DFT results

tetragonal Rb₅KO₂Te (space group P4/mmm) was studied in PBEsol, where its calculated band-gap energy equals 0.28 eV.
monoclinic KRuO₃ (space group P2₁/m) was studied in TPSS, where its calculated band-gap energy equals 0.00 eV.
hexagonal YPdIn (space group P-62m) was studied in WC, where its electronic density of states near the Fermi level (within about 0.2 eV) equals 0.683 states/eV per atom.
Within PBEsol, orthorhombic Rb₃Ag₂I₅ (space group Immm) is found to have a mh* (harmonic average over directions) of 0.745 mₑ, a modulus of rigidity (Hill average) of 6.68 GPa, an E_Hill of 17.56 GPa, a ν_VRH of 0.315 and a vL (polycrystal) of 2.257 km s⁻¹.